Computed values

Compound; Symmetry; System; Theory; Remark; Result
ZnInGaO4; R3m; Ge on In's site, with the pure elements as reservoirs; rev-vdW-DF2 with HSE06 band edges; not checked against measurements; "formation energy with Fermi level in mid gap -0.71 eV; most stable charge with Fermi level in mid gap 1 e"
otherwise uncovered Si0.5Ge0.5(001)-2×1, commensurate with the silicon lattice at −2.0% strain; -; reaction Cl* + H* → HCl(g) (recombinative desorption) at the two atoms of one dimer (Si-Cl and Ge-H), slab model with a 2.36 nm² lateral cell; r2SCAN+rVV10; "this method missed its lab check on barriers; no saddle was found; one random arrangement of the alloy"; "activation barrier 2.50 eV; overall barrier (largest rise from any state to a later one, desorption included) 2.50 eV"
amorphous Si3N4 with 4.3 NH2 and 4.3 NH per nm²; -; reaction N-H* + Ru(EtCp)(dmpd) → N-Ru(dmpd)* + EtCpH (Ru(EtCp)(dmpd) = (2,4-dimethylpentadienyl)(ethylcyclopentadienyl)ruthenium), 1.16 nm² cell, gas at 10 Pa; transition-state theory on rev-vdW-DF2//r2SCAN+rVV10; "this method missed its lab check on sticking probabilities; crowded by its periodic images; its edge-sharing tetrahedra may be unusually reactive; one patch of a glass that a learned potential made; the slab has a lower form; with estimated vibrations"; "log10 of the net rate per site in s⁻¹, ignoring competing reactions (150 °C) -17.3; log10 of the net rate per site in s⁻¹, ignoring competing reactions (250 °C) -14.0; log10 of the net rate per site in s⁻¹, ignoring competing reactions (350 °C) -12.0; log10 of the net rate per site in s⁻¹, ignoring competing reactions (450 °C) -10.6"
Si(100)-(2×1), with one H on each dimer atom; -; reaction BCl3 → BCl2* + Cl*, 1.18 nm² cell, gas at 10 Pa; transition-state theory on r2SCAN+rVV10; "this method missed its lab check on sticking probabilities; with estimated vibrations"; "log10 of the net rate per site in s⁻¹, ignoring competing reactions (150 °C) -20.4; log10 of the net rate per site in s⁻¹, ignoring competing reactions (250 °C) -16.4; log10 of the net rate per site in s⁻¹, ignoring competing reactions (350 °C) -13.7; log10 of the net rate per site in s⁻¹, ignoring competing reactions (450 °C) -12.1"
interstitial H2 in amorphous Ga-Zn-O (Ga:Zn = 1:1); -; sites beside voids, averaged; HSE06 (relaxed in HSE06) + transition-state theory with r2SCAN prefactors; "a learned potential made the glass; not checked against measurements"; "log10 of the lowest-barrier hop's rate per second (charge 0, from H2 to one H on metal and a hydroxyl, at 100 °C) 3.6; log10 of the lowest-barrier hop's rate per second (charge 0, from H2 to one H on metal and a hydroxyl, at 250 °C) 5.9; log10 of the lowest-barrier hop's rate per second (charge 0, from H2 to one H on metal and a hydroxyl, at 400 °C) 7.2"
the gas-phase dissociation GaCl2(dmp)⁻ (rearranged) → GaCl2⁻ + dmp; -; dmp: 3-dimethylaminopropyl; ωB97M-V//ωB97X-D3(BJ); not checked against measurements; dissociation energy at 0 K 1.18 eV
gallium arsenide (GaAs); F-43m; slip by 1/2[1-10] on the (111) plane, shuffle set, ε_xx = ε_yy = −2% with x and y in the slip plane; HSE06 on r2SCAN geometries; not checked against measurements; unstable stacking fault energy (relaxed only along the normal) 1305 mJ/m²
interstitial O in amorphous In-Ga oxide (In:Ga = 1:1); -; at a site where it rests at charge 0 as a peroxide ion, with O bonded to Ga at 1.96 Å, Ga at 2.01 Å, and O bonded to Ga at 1.89 Å, Fermi level at the conduction band minimum, against ½O2; DD-PBE0; "a learned potential made the glass; not checked against measurements, and a related check on crystals missed; one site in one model"; "formation energy (charge 0) 1.11 eV; formation energy (charge -2) -1.53 eV"
a-In–Ga–Zn–O with cation ratio In:Ga:Zn = 2:2:1; -; "O atom (bonded to 3 In and 1 Ga; 3.77 Å from the defect) at interstitial H (charge +1; as a hydroxyl; nearest metals Ga at 2.4 Å, Ga at 2.4 Å, In at 2.9 Å, In at 3.1 Å and Ga at 3.1 Å)"; LAK on r2SCAN geometries; "such values missed their lab check; a learned potential made the glass; the sign means little, as η is near 1"; quadrupole coupling C_Q of ¹⁷O -2.87 MHz
individual Rh atom on the (211) surface of W; -; -; transition-state theory on PBEsol; "the same calculation in r2SCAN+rVV10 missed its lab check on barriers; the prefactor is assumed, and may be tenfold off"; "rate per path of exchange with a surface atom (25 °C) 3.6e-21 s⁻¹; rate per path of exchange with a surface atom (100 °C) 1.4e-14 s⁻¹; rate per path of exchange with a surface atom (250 °C) 4.3e-07 s⁻¹; rate per path of exchange with a surface atom (400 °C) 0.0062 s⁻¹"
B migration toward the Co/Si-terminated (100) face of CoSi from just beneath it; -; 1.3 B atoms/nm², from the most stable subsurface site within 2.15 Å of the surface to the most stable surface site; BEEF-vdW + harmonic transition-state theory on rescaled rev-vdW-DF2 geometries and vibrations; "not checked against measurements; a host atom moved far off its site; metastable, as a structure with a displaced host atom lies lower"; "log10 of the rate constant in s⁻¹ (200 °C) 9.4; log10 of the rate constant in s⁻¹ (300 °C) 10.0; log10 of the rate constant in s⁻¹ (400 °C) 10.4"
CaAu2Ge2; I4/mmm; r2SCAN structure; r2SCAN with spin–orbit coupling + Boltzmann transport with a constant mean free path; the same calculation in r2SCAN missed its lab check; "ordinary weak-field Hall coefficient at 295 K (negative if electron-like) (field along a) 1.62 ×10⁻¹⁰ m³/C; ordinary weak-field Hall coefficient at 295 K (negative if electron-like) (field along c) -0.894 ×10⁻¹⁰ m³/C; ordinary weak-field Hall coefficient at 295 K (negative if electron-like) (averaged over directions) 0.784 ×10⁻¹⁰ m³/C"
reaction cyclo[CH2CH2CH2CHCH]* → cyclo[CH2CH2CHCHCH]* + H* on Si-terminated TiSi(210) (axes b < c < a); -; -; harmonic transition-state theory on optB88-vdW//rev-vdW-DF2; the same calculation in rev-vdW-DF2 missed its lab check on barriers; "log10 of the forward rate constant in s⁻¹ (200 °C) 4.7; log10 of the forward rate constant in s⁻¹ (300 °C) 6.0; log10 of the forward rate constant in s⁻¹ (400 °C) 6.9; log10 of the backward rate constant in s⁻¹ (300 °C, per site at unit coverages) 9.8; log10 of the reaction probability per collision from the gas (300 °C) -3.4"
HZO (HfZrO4); Pc; C_O–N_O, polar o-phase, Hf/Zr on alternating (001) planes, q = +1, first O site: 2 × Hf at 2.12–2.24 Å, 2 × Zr at 2.15–2.26 Å, second O site: 2 × Hf at 2.13–2.25 Å, 2 × Zr at 2.13–2.26 Å; r²SCAN; -; "Bader charge of Zr (mean over 2 atoms 2.1 Å from the defect's centre) 2.50 e; Bader charge of O (one atom 2.6 Å from the defect's centre) -1.32 e; Bader charge of O (mean over 2 atoms 2.8 Å from the defect's centre) -1.31 e; Bader charge of O (one atom 2.9 Å from the defect's centre) -1.35 e; Bader charge of Hf (one atom 3.0 Å from the defect's centre) 2.67 e; Bader charge of O (one atom 3.0 Å from the defect's centre) -1.32 e"
amorphous Ga-Zn oxide (Ga:Zn = 5:1); -; "Ga atom (neighbours O at 1.94, 1.94, 1.97 and 2.11 Å; H at 1.55 Å; nearest metal Ga at 2.88 Å; 1.55 Å from the defect) at interstitial H (charge -1; as H on metal; nearest metals Ga at 1.6 Å, Ga at 2.4 Å, Ga at 2.9 Å, Ga at 3.0 Å and Zn at 3.1 Å)"; r²SCAN; "such values missed their lab check; a learned potential made the glass; usually not the lowest form at this charge"; "quadrupole coupling C_Q of ⁷¹Ga -35.5 MHz; field-gradient asymmetry η 0.76"
a C vacancy near the interface of SiO2 on the polar faces of 4H-SiC; -; 6.4 Å into the 4H-SiC from interface 1, the Si face, (0001), of 4H-SiC against SiO2, at a site bonded to 4 Si; HSE; "one site in one model; this method missed its lab check"; "vertical level above valence band of 4H-SiC (charge +1 to 0) 2.29 eV; relaxation energy after the vertical transition (charge +1 to 0) 0.68 eV; vertical level above valence band of 4H-SiC (charge 0 to +1) 0.90 eV; relaxation energy after the vertical transition (charge 0 to +1) 0.72 eV; mass-weighted displacement ΔQ between the charge states (+1/0) 2.2 amu^½ Å"
rutile germania; -; As_Ge–Va_O, charge +1, atom: As with 5 O at 1.90 to 2.03 Å, part of the defect; r²SCAN; -; Bader charge of As (ground state) 1.84 e
amorphous HfO2 with 6.7 OH per nm²; -; trimethylaluminium adsorbed, 1.19 nm² cell; HSE06-D3(BJ)//r2SCAN+rVV10; "not checked against measurements; one patch of a glass that a learned potential made"; molecular adsorption energy (negative if bound) -1.84 eV
amorphous In-Ga-Zn oxide (In:Ga:Zn = 2:1:3); -; O atom (bonded to 2 In and 2 Zn at 2.01 to 2.30 Å), defect-free, quenched sample 1; r²SCAN; "such values missed their lab check; a learned potential made the glass"; "quadrupole coupling C_Q of ¹⁷O -1.89 MHz; field-gradient asymmetry η 0.48"
non-crystalline Ga-Zn oxide of metal composition Ga:Zn = 2:1; -; "O atom (bonded to 1 Ga and 2 Zn; 2.35 Å from the defect) at interstitial H (charge -1; as a hydroxyl; nearest metals Ga at 2.5 Å, Ga at 2.5 Å, Zn at 2.6 Å, Zn at 2.7 Å and Ga at 3.1 Å)"; r²SCAN; "such values missed their lab check; a learned potential made the glass; metals trap two of the electrons, and in HSE06 such forms are almost never as stable as charge +1; includes a lasting rearrangement of the glass; the sign means little, as η is near 1"; "quadrupole coupling C_Q of ¹⁷O 4.72 MHz; field-gradient asymmetry η 0.90"
dried amorphous SiO2, with strained, exposed Si and 1.4 free OH per nm²; -; O atom (bonded to H and C) of intact adsorbed HCOOH, coverage 0.69 per nm²; r2SCAN on r2SCAN+rVV10 geometries; "one small patch, and a learned potential made the glass; the surface is metastable, as it has a lower form; at best metastable, as a reacted form is lower"; Bader charge of O (ground state) -1.17 e
wurtzite-phase Al0.67Sc0.33N (0001) layer between two grounded Ti (0001) contacts; -; hcp titanium contacts strained to fit a film 8 cation layers thick, ordered alloy with the less common cation in zigzag chains, single polarization domain; r2SCAN+rVV10; "this method missed its lab check; an electrode reconstructed; an interface reacted; includes any change in the interface's bonding"; "change in the electron barrier on polarization switching (pointing away from the electrode minus toward it) -0.28 eV; change in the electron barrier on polarization switching (pointing away from the electrode minus toward it, scaled to a thick film) -0.27 eV; effective screening length -0.011 Å"
amorphous In-Ga-Zn oxide (In:Ga:Zn = 2:1:2); -; "In atom (with a share of the trapped electrons; neighbours O at 2.17, 2.24, 2.24 and 2.30 Å; nearest metal Zn at 2.71 Å; 3.9 Å from the defect) at interstitial H (charge -1; as a hydroxyl; nearest metals In at 2.6 Å, Zn at 2.7 Å, In at 2.7 Å, In at 2.7 Å and In at 2.8 Å)"; LAK on r2SCAN geometries; "such values missed their lab check, which had only other elements; a learned potential made the glass; it may ionize in a larger cell; metals trap two of the electrons, and in HSE06 such forms are almost never as stable as charge +1; includes a lasting rearrangement of the glass"; "quadrupole coupling C_Q of ¹¹⁵In -277 MHz; field-gradient asymmetry η 0.45"
antiparallel-stacked ZrSe2 bilayer (interlayer sliding, AbC AcB → AbC BaC); -; biaxial strain of +2%, stacking sequence read from the bottom up, capital letters denote anions; rev-vdW-DF2; "the same calculation in r2SCAN+rVV10 missed its lab check; sensitive to the choice of valence shells"; width of a shear domain wall (Frenkel-Kontorova model) 4.27 nm
Al3Lu; Pm-3m; Va_Lu; GGA-PBEsol; the same calculation in r2SCAN missed its lab check on diffusion in compounds; effective formation energy (stoichiometric crystal at 300 °C) 1.35 eV
interstitial O in amorphous In-Ga-Zn oxide (In:Ga:Zn = 1:3:6); -; at a site where it rests at charge 0 as a peroxide ion, with O bonded to Ga at 1.88 Å, Zn at 2.04 Å, and O bonded to Ga at 1.99 Å, Zn at 2.00 Å, Fermi level at the conduction band minimum, against ½O2; HSE; "a learned potential made the glass; not checked against measurements, and a related check on crystals missed; one site in one model"; "formation energy (charge 0) 1.22 eV; formation energy (charge -2) -0.97 eV"
bare Ru(0001) surface; -; benzotriazole adsorbed, 1.01 nm² of surface per supercell; rev-vdW-DF2//r2SCAN+rVV10; this method missed its lab check on desorption; molecular adsorption energy (negative if bound) -2.73 eV
threefold-coordinated N with a dangling bond (bonded to two Si and one Ga) near Si3N4/GaN interfaces on polar GaN faces; -; 1.4 Å into the amorphous Si3N4 from interface 1, the Ga face, (0001), of GaN against Si3N4, total charge 0, reaction: N• + H2 → N-H + H; HISS + transition-state theory with a kT/h prefactor; "one path at one site in one model; the dangling bond's spin starts on another atom; not checked against measurements"; "log10 of the zero-point-corrected forward rate per second (at 125 °C) 5.1; log10 of the zero-point-corrected forward rate per second (at 400 °C) 8.6; log10 of the zero-point-corrected reverse rate per second (at 125 °C) 5.1; log10 of the zero-point-corrected reverse rate per second (at 400 °C) 8.5"
one adsorbed Si atom on the bare (10-10) surface of AlN; -; -; transition-state theory on r2SCAN+rVV10; "this method missed its lab check on barriers; only a scale, as the barrier is under 3 kT"; "rate per path of hopping in the easiest direction (100 °C) 2.9e+11 s⁻¹; rate per path of hopping in the easiest direction (250 °C) 6.3e+11 s⁻¹; rate per path of hopping in the easiest direction (400 °C) 9.6e+11 s⁻¹"
Ru2Si; Pnma; monocrystalline, zero surface specularity, mean over crystallographic orientations; RPBE + a Boltzmann size-effect model; "not checked against measurements; its bulk resistivity comes from a calculation that missed its lab check"; "thin-film resistivity at 295 K (5 nm thick) 60.5 μΩ cm; thin-film resistivity at 295 K (10 nm thick) 53.3 μΩ cm; thin-film resistivity at 295 K (20 nm thick) 49.8 μΩ cm; thin-film resistivity at 295 K (50 nm thick) 47.8 μΩ cm"
gas-phase proton-transfer reaction SiH2Cl2 + (CH3)3CNH2 → SiHCl2NHC(CH3)3 + H2; -; -; PW6B95-D3(BJ)//ωB97X-D3(BJ); -; reaction enthalpy at 298 K -67.6 kJ/mol
gaseous Sb(NMe2)2; -; name: bis(dimethylamido)antimony; ωB97X-D3(BJ); -; zero-point energy 4.461 eV